Computed values

Within DFT (PBEsol), orthorhombic cesium iodate [Pmn21] (remark: without LO-TO splitting) is found to have a highest zone-center phonon of 766 cm-1.
Within rVV10, triclinic NS2O [P-1] (at 6 GPa) (remark: without LO-TO splitting) is found to have a highest zone-center phonon of 1098 cm-1.
Within DFT (r2SCAN), cubic Ca2HgGe [Fm-3m] (remark: without LO-TO splitting) is found to have a highest zone-center phonon of 183 cm-1.
tetragonal Hg5Cu [P4/mmm] was studied in hybrid DFT (HSE06) (remark: without LO-TO splitting), where its highest zone-center phonon equals 118 cm-1.
Within r2SCAN+D3(BJ)-ATM, K2ZrCl2I4 [C2/m] (remark: without LO-TO splitting) is found to have a highest zone-center phonon of 317 cm-1.
Within optPBE-vdW, rhombohedral CaInSCl [R3m] (remark: without LO-TO splitting) is found to have a highest zone-center phonon of 254 cm-1.
trigonal Rh2In2Sn [P-3m1] (+1.5% biaxial strain in the (0001) plane) was studied in hybrid DFT (HSE06) (remark: without LO-TO splitting), where its highest zone-center phonon equals 198 cm-1.
Within DFT (r2SCAN), tetragonal AgCd2InS4 [I-42m] (remark: without LO-TO splitting) is found to have a highest zone-center phonon of 313 cm-1.